First-principles data

Compound & Symmetry & System & Functional & Remark & Result \\
\hline
N replacing O near the interface of an amorphous Al$_{2}$O$_{3}$ layer on amorphous InGa$_{3}$Zn$_{2}$O$_{8}$ & - & site in the amorphous InGa$_{3}$Zn$_{2}$O$_{8}$ film, 1.1 Å off interface 1, bonds to 2 gallium and 1 indium & HSE06 hybrid DFT & one site in one model & total spin magnetization in charge state +2 1 μ_B; nearest-neighbor distance of the N atom, to O, charge state +2 1.335 Å; partial charge of the nitrogen atom from intrinsic atomic orbitals, charge state +2 -0.28 e; largest Hirshfeld atomic magnetic moment, on N, in charge state +2 0.62 μ_B \\
GeH4 adsorbed on hydroxylated wurtzite ZnO(0001), with 5.6 bridging OH per nm² & - & coverage 0.92 per nm², intact & r²SCAN+rVV10 & the slab has an unscreened polarization field & shortest non-bonded adsorbate H to surface Zn distance 2.54 Å; largest Δd(Ge-H) on adsorption 0.010 Å \\
MeOH adsorbed on bare tetragonal SrTiO3(001), SrO-ended & - & coverage 0.83 per nm², reacted: split into CH3O (on Sr) and H (on O), 1 O-H bond opened & rev-vdW-DF2//r²SCAN+rVV10 & not checked against measurements; the real surface's reconstruction is left out & energy change on reactive adsorption of the gas-phase molecule (negative if exothermic) -1.40 eV \\
2H-MoS$_{2}$ & P6$_{3}$/mmc & N replacing S next to N replacing S, 2H polytype, at the measured lattice, charge 0, D3h symmetry, local vibrational mode: the highest of 4, mainly a stretch of N-N & HSE06 hybrid DFT & the structure may be metastable in r2SCAN & harmonic wavenumber ν̃ 833 cm⁻¹ \\
rutile SnO$_{2}$ & - & Sb replacing Sn next to Al replacing Sn, charge +1, spin 1/2, about C1 symmetry, nucleus: Al with 6 O at 1.85 to 2.12 Å, part of the defect, 2.12 Å from the atom with the most spin & DD-PBE0 on HSE06 geometries & - & aluminum-27 nuclear quadrupole coupling eQV_zz/h -3.68 MHz; net unpaired spin inside the atomic Voronoi polyhedron -0.007 electrons \\
wurtzite GaN with Zn on 8.33% of the cation sites and Zr on 8.33% of the cation sites & - & (0001) film at +2% biaxial strain, one quasi-random Ga40Zn4Zr4N48 cell, uniform polarization reversal through the layered hexagonal structure & r2SCAN meta-GGA & not checked against measurements & polarization switching barrier 359.0 meV per formula unit; energy offset of the reversed-polarization state from the starting state, without dopant migration -1.4 meV per formula unit; half the switched polarization along c 118.1 μC cm⁻² \\
α-cristobalite SiO2(101) with 4.9 single silanols per nm² & - & band of the C-C stretch of CH bonded to two C and Hf (mixed with the bend of CH bonded to two C and Hf; C-C stretch of CH3 bonded to C; the 3rd highest in wavenumber of 3 such; 2 modes per cell) at the reacting site after the step O-H* + Hf(MeCp)2Me(OMe) → O-Hf(MeCp)2Me* + MeOH, 1.6 nm² cell & r²SCAN+rVV10 & not checked against measurements; the product may have lower forms & out-of-plane IR intensity per cell 0.1 km/mol \\
4H-SiC & - & C vacancy next to vanadium replacing Si, global-minimum configuration found for each charge state & r2SCAN meta-GGA & the spin is unsure; not checked against measurements & V$_{rel}$ (q = 0) -1.0 Å^3; slope of the defect formation energy versus biaxial strain in the (001) plane (tensile positive) for charge state 0 -86 meV/%; dE_f/dε for uniaxial stress ∥ [100] (ε > 0 in tension, q = 0, min. over orientations) -63 meV/%; maximum ∂E$_{form}$/∂ε over orientations, uniaxial tension along [100] with lateral relaxation, charge state 0 23 meV/% \\
Pt(111) clean surface & - & reaction N2H4 → NHNH2* + H* (dissociative adsorption), surface supercell of 1.07 nm² & RPBE//r²SCAN+rVV10 & not checked against measurements; its electronic state is in doubt & ΔE$_{ads}$ before reaction (negative if bound) -0.74 eV; reaction energy ΔE, separated reactants → product -0.17 eV; energy of reaction from isolated reactants to product, at the best site identified -0.18 eV \\
sphalerite ZnTe & - & H interstitial, charge -1, C2v symmetry, local vibrational mode: the 4th highest of 4, mostly of atoms other than the defect's H & r2SCAN meta-GGA & may lie within the host's longitudinal optical band & mode KE fraction on one Zn (1.71 Å from defect H) 0.24; mode KE fraction on one Zn (1.72 Å from defect H) 0.22; fractional contribution to the mode kinetic energy from a Te atom in the neighbourhood of the defect 0.19 \\
corundum (Al$_{2}$O$_{3}$) & - & Zr replacing Al next to Si replacing Al, global-minimum configuration found for each charge state & DD-r²SCAN & not checked against measurements & ε(0/−2) − E$_{v}$ 8.73 eV; pressure dependence of the (0/-2) level above E$_{V}$, d(E$_{T}$ − E$_{V}$)/dP 29 meV/GPa; ∂(E$_{CBM}$ − ε(0/-2))/∂P 21 meV/GPa \\
metathesis reaction SiHCl$_{2}$CH$_{3}$ + Al(CH$_{3}$)$_{3}$ → SiHCl(CH$_{3}$)$_{2}$ + Al(CH$_{3}$)$_{2}$Cl in the gas phase & - & - & PBE0-D3(BJ)//ωB97X-D3(BJ) & not checked against measurements & activation enthalpy at 298 K relative to the separated reactants on the singlet surface 57.1 kJ mol⁻¹ \\